First-principles data

Task: estimate the r²SCAN result for Ba2HfTiO6 (P4mm).
Answer: Ba phonon band center 110 cm⁻¹, Hf phonon band center 163 cm⁻¹, Ti phonon band center 318 cm⁻¹ and O phonon band center 385 cm⁻¹

Task: estimate the r2SCAN+rVV10 result for Ac2SiI2 (R-3m).
Answer: Ac phonon band center 77 cm⁻¹, Si phonon band center 220 cm⁻¹ and I phonon band center 71 cm⁻¹